r2SCAN gives AsNO [Cc] a theoretical band gap of 3.09 eV.
MACE-MPA-0 (machine-learned potential) gives TlGaAl3O8 [Cm] a lowest Γ-point phonon frequency excluding acoustic modes (imaginary reported as negative) of 85.58 cm-1.
r2SCAN predicts that TaNbCr2Mo2 [Imm2] has a density of states within about 0.2 eV of the Fermi energy of 0.993 states/eV per atom.
PBEsol predicts that PuOs2Ge2 [I4/mmm] has a heat of formation of -0.28 eV per atom.
r2SCAN predicts that Hf2In2C [R-3m] (-1.5% (0001) biaxial strain) has an a-axis length of 3.280 Å, a lattice parameter c of 30.54 Å, a calculated density of 10.48 g/cm^3, a mean NN distance of 2.473 Å, a shortest In–neighbor distance in the first coordination shell of 2.802 Å and a maximum first-shell bond length around indium of 3.280 Å.
rVV10 predicts that technetium hexafluoride [R-3] (under an applied pressure of 2 GPa) has a density of states within about 0.2 eV of the Fermi energy of 1.619 states/eV per atom.
HSE03 gives CoPd5 [Amm2] a theoretical band gap of 0.00 eV.
r2SCAN gives Nb2V3Fe [R-3m] (-0.8% (0001) biaxial strain) a density of states within about 0.2 eV of the Fermi energy of 0.850 states/eV per atom, an energy difference ΔE with respect to the unstrained lattice of 1.697 meV per atom and an average in-plane stress (tensile positive) of -2.162 GPa.
SOGGA11 gives MnPt4Zn [P4/mmm] (remark: not the ground state) an atomic volume of 14.9 Å³ per atom.
PBEsol gives Lu3CuSiSe7 [P63] an atomic volume of 21.4 Å³ per atom.
WC gives IrB [Cmcm] (+3% biaxial strain in the (010) plane, other dimensions held) a theoretical band gap of 0.00 eV.
r2SCAN predicts that NbV4Au5 [P4/mmm] has an atomic volume of 15.7 Å³ per atom.
r²SCAN+D3(BJ) gives Al3GaGe4Se4 [C2/m] a heat of formation of -0.54 eV per atom.
r2SCAN predicts that BaSr2MgSb2O [I4mm] has a conduction-band effective mass of 0.15 mₑ.
r2SCAN gives Rh3Pt4 [Immm] (under an applied pressure of 8 GPa) a maximum first-shell bond length around rhodium of 2.770 Å and a ΔV/V0 of -2.662 %.
r²SCAN+D3(BJ) predicts that C7H5Br2NO2 [P-1] has a hole effective mass mh* harmonically averaged over directions of 2.791 mₑ.